At the DFT (PBEsol) level, Y3C2 [Fddd] shows a crystal density of 4.89 g/cm3, an E_compound − E_competing phases of 47 meV/atom and a N(EF) of 0.18 per eV per atom. At the RPBE level, the (001) surface of Pd3Se4 [C2/m] shows a RPBE adsorption energy of H of 0.17 eV. At the r²SCAN+rVV10 level, C12F12 [P63/m] shows a crystal density of 2.22 g/cm3, an E_compound − E_competing phases of 343 meV/atom and a cohesive energy (E_coh) of 5.23 eV/atom. In experiments on C12F12 (phase not stated), the density is 2.7 g/cm³. At the r²SCAN+rVV10 level, orthorhombic Sc₂SnO [Pnma, #62] shows a net magnetic moment μ of 0.13 Bohr magnetons per atom. At the r²SCAN+rVV10 level, interstitial Ag (Agᵢ) in tetragonal ordered Mg₀.₂Hg₀.₈Te [I4̄m2, #119] shows an excess volume of the cell with one added Ag atom over the pristine cell of 22.1 Å^3 and a change in total cell magnetisation on addition of one silver atom of 0.00 Bohr magnetons. According to DFT (r2SCAN), orthorhombic NbMoB [Cmcm, #63] has a formation energy from the elements of -0.56 eV/atom. According to DFT (r2SCAN), rhombohedral Sc₇Al₈TiF₄₈ [R3̄, #148] has a formation energy from the elements of -4.03 eV/atom. According to DFT (r2SCAN), Ti3Ni4Zn [R-3m] has a cell volume per atom of 12.9 Å^3/atom.